Calculations on a Zn atom (neighbours O at 1.90, 1.95, 2.05 and 2.07 Å; nearest metal Zn at 2.83 Å; 4.55 Å from the defect) at an O vacancy (charge +1; the missing O was bonded to 1 In, 2 Ga and 1 Zn; nearest metals Ga at 1.7 Å, Zn at 2.2 Å, In at 2.6 Å, Ga at 2.8 Å and Ga at 3.1 Å) in amorphous 1:3:6 indium-gallium-zinc oxide with LAK on r2SCAN geometries (remark: not checked against measurements; a learned potential made the glass; the isotropic part lacks core polarization; this form is never the stable one in HSE06) yield an isotropic value of the ⁶⁷Zn hyperfine A tensor of 16.8 MHz, a ⁶⁷Zn hyperfine principal value (smallest in magnitude) of 16.0 MHz, an intermediate-magnitude ⁶⁷Zn A-tensor principal component of 16.4 MHz and a largest-magnitude ⁶⁷Zn A-tensor principal component of 18.0 MHz.
Calculations on a Zn atom (neighbours O at 1.87, 1.87, 2.07 and 2.08 Å; H at 1.85 Å; nearest metal Zn at 2.81 Å; 1.85 Å from the defect) at interstitial H (charge 0; as H on metal; nearest metals Zn at 1.7 Å, Zn at 1.9 Å, In at 2.7 Å, Ga at 2.9 Å and Ga at 3.1 Å) in amorphous InGaZnO₄ generated with a cooling rate of 270 K/ps with HSE06 on r2SCAN geometries (remark: a learned potential made the glass; the structure isn't a minimum in HSE06; the isotropic part lacks core polarization; this form is never the stable one in HSE06) yield an isotropic value of the ⁶⁷Zn hyperfine A tensor of -61.2 MHz, a ⁶⁷Zn hyperfine principal value (smallest in magnitude) of -46.2 MHz, an intermediate-magnitude ⁶⁷Zn A-tensor principal component of -57.5 MHz and a largest-magnitude ⁶⁷Zn A-tensor principal component of -79.9 MHz.
Calculations on a Zn atom (neighbours O at 1.92, 2.01 and 2.03 Å; H at 1.61 Å; nearest metal Zn at 2.78 Å; 1.61 Å from the defect) at an O vacancy holding one H (charge 0; as H on metal; the missing O was bonded to 1 Ga and 3 Zn; nearest metals Ga at 2.0 Å, Zn at 2.0 Å, Zn at 2.3 Å, Zn at 2.6 Å and Ga at 3.5 Å) in amorphous GaZnO_x (Ga/Zn = 1/2) with r2SCAN meta-GGA (remark: not checked against measurements; a learned potential made the glass; the isotropic part lacks core polarization; this form is never the stable one in HSE06) yield an isotropic value of the ⁶⁷Zn hyperfine A tensor of 27.9 MHz, a ⁶⁷Zn hyperfine principal value (smallest in magnitude) of 26.1 MHz, an intermediate-magnitude ⁶⁷Zn A-tensor principal component of 26.6 MHz and a largest-magnitude ⁶⁷Zn A-tensor principal component of 31.0 MHz.
Calculations on a Zn atom (neighbours O at 1.98, 2.00, 2.01 and 2.18 Å; nearest metal Zn at 2.71 Å; 3.96 Å from the defect) at interstitial H (charge 0; as H on metal; nearest metals Zn at 1.7 Å, Zn at 1.7 Å, Ga at 2.9 Å, Zn at 3.0 Å and Zn at 3.1 Å) in amorphous GaZnO_x (Ga/Zn = 1/5) with LAK on r2SCAN geometries (remark: a learned potential made the glass; the structure isn't a minimum in HSE06; the isotropic part lacks core polarization; this form is never the stable one in HSE06) yield an isotropic value of the ⁶⁷Zn hyperfine A tensor of -8.0 MHz, a ⁶⁷Zn hyperfine principal value (smallest in magnitude) of -7.0 MHz, an intermediate-magnitude ⁶⁷Zn A-tensor principal component of -8.3 MHz and a largest-magnitude ⁶⁷Zn A-tensor principal component of -8.8 MHz.
With LAK on r2SCAN geometries, we obtain for a Zn atom (neighbours O at 1.94, 1.96, 1.96 and 2.03 Å; nearest metal Zn at 2.64 Å; 3.41 Å from the defect) at an O vacancy (charge +1; the missing O was bonded to 1 Ga and 2 Zn; nearest metals Ga at 1.7 Å, Zn at 1.9 Å, Zn at 2.8 Å, Ga at 3.3 Å and Zn at 3.4 Å) in amorphous In-Ga-Zn oxide (In:Ga:Zn = 1:1:4) (remark: not checked against measurements; a learned potential made the glass; the isotropic part lacks core polarization; this form is never the stable one in HSE06) an isotropic value of the ⁶⁷Zn hyperfine A tensor of -9.4 MHz, a ⁶⁷Zn hyperfine principal value (smallest in magnitude) of -9.3 MHz, an intermediate-magnitude ⁶⁷Zn A-tensor principal component of -9.4 MHz and a largest-magnitude ⁶⁷Zn A-tensor principal component of -9.6 MHz.